Computed values

gaseous SnMeCl2, name: dichloro(methyl)tin | G0W0@ωB97X-D3(BJ)//ωB97X-D3(BJ) (remark: not checked against measurements) | binding energy of occupied level 13 (counted from the highest, with levels of like energy grouped): 24.9 eV
gaseous MnI(CO), name: carbonyliodomanganese | G0W0@ωB97X-D3(BJ)//ωB97X-D3(BJ) (remark: not checked against measurements) | binding energy of occupied level 13 (counted from the highest, with levels of like energy grouped): 15.9 eV | binding energy of occupied level 14 (counted from the highest, with levels of like energy grouped): 16.0 eV | binding energy of occupied level 15 (counted from the highest, with levels of like energy grouped): 16.3 eV | binding energy of occupied level 16 (counted from the highest, with levels of like energy grouped): 19.4 eV | binding energy of occupied level 17 (counted from the highest, with levels of like energy grouped): 20.2 eV | binding energy of occupied level 18 (counted from the highest, with levels of like energy grouped): 35.0 eV
gaseous Mo(NtBu)2Cl, name: bis(tert-butylimido)chloromolybdenum | G0W0@ωB97X-D3(BJ)//ωB97X-D3(BJ) (remark: not checked against measurements) | binding energy of occupied level 13 (counted from the highest, with levels of like energy grouped): 15.4 eV | binding energy of occupied level 14 (counted from the highest, with levels of like energy grouped): 15.7 eV | binding energy of occupied level 15 (counted from the highest, with levels of like energy grouped): 17.9 eV | binding energy of occupied level 16 (counted from the highest, with levels of like energy grouped): 22.5 eV | binding energy of occupied level 17 (counted from the highest, with levels of like energy grouped): 23.0 eV | binding energy of occupied level 18 (counted from the highest, with levels of like energy grouped): 23.7 eV
gaseous LaCl2(OEt), name: dichloro(ethoxo)lanthanum | G0W0@ωB97X-D3(BJ)//ωB97X-D3(BJ) (remark: not checked against measurements) | binding energy of occupied level 13 (counted from the highest, with levels of like energy grouped): 23.3 eV | binding energy of occupied level 14 (counted from the highest, with levels of like energy grouped): 23.6 eV | binding energy of occupied level 15 (counted from the highest, with levels of like energy grouped): 26.4 eV | binding energy of occupied level 16 (counted from the highest, with levels of like energy grouped): 26.7 eV | binding energy of occupied level 17 (counted from the highest, with levels of like energy grouped): 26.9 eV | binding energy of occupied level 18 (counted from the highest, with levels of like energy grouped): 30.5 eV
gaseous NEt3, name: triethylamine | G0W0@ωB97X-D3(BJ)//ωB97X-D3(BJ) (remark: not checked against measurements) | binding energy of occupied level 13 (counted from the highest, with levels of like energy grouped): 20.1 eV | binding energy of occupied level 14 (counted from the highest, with levels of like energy grouped): 21.1 eV | binding energy of occupied level 15 (counted from the highest, with levels of like energy grouped): 22.9 eV | binding energy of occupied level 16 (counted from the highest, with levels of like energy grouped): 24.2 eV | binding energy of occupied level 17 (counted from the highest, with levels of like energy grouped): 28.3 eV
gaseous Rh(NH2)(chd), name: amido(1,3-cyclohexadiene)rhodium | G0W0@ωB97X-D3(BJ)//ωB97X-D3(BJ) (remark: not checked against measurements) | binding energy of occupied level 13 (counted from the highest, with levels of like energy grouped): 14.6 eV | binding energy of occupied level 14 (counted from the highest, with levels of like energy grouped): 15.2 eV | binding energy of occupied level 15 (counted from the highest, with levels of like energy grouped): 15.6 eV | binding energy of occupied level 16 (counted from the highest, with levels of like energy grouped): 16.6 eV | binding energy of occupied level 17 (counted from the highest, with levels of like energy grouped): 17.3 eV | binding energy of occupied level 18 (counted from the highest, with levels of like energy grouped): 19.7 eV
gaseous NbF5(OMe2), name: (dimethyl ether)pentafluoroniobium | G0W0@ωB97X-D3(BJ)//ωB97X-D3(BJ) (remark: not checked against measurements) | binding energy of occupied level 13 (counted from the highest, with levels of like energy grouped): 17.3 eV | binding energy of occupied level 14 (counted from the highest, with levels of like energy grouped): 17.9 eV | binding energy of occupied level 15 (counted from the highest, with levels of like energy grouped): 17.9 eV | binding energy of occupied level 16 (counted from the highest, with levels of like energy grouped): 18.4 eV | binding energy of occupied level 17 (counted from the highest, with levels of like energy grouped): 22.8 eV | binding energy of occupied level 18 (counted from the highest, with levels of like energy grouped): 24.9 eV
gaseous Hacac, name: acetylacetone (enol) | G0W0@ωB97X-D3(BJ)//ωB97X-D3(BJ) | binding energy of occupied level 13 (counted from the highest, with levels of like energy grouped): 19.0 eV | binding energy of occupied level 14 (counted from the highest, with levels of like energy grouped): 19.9 eV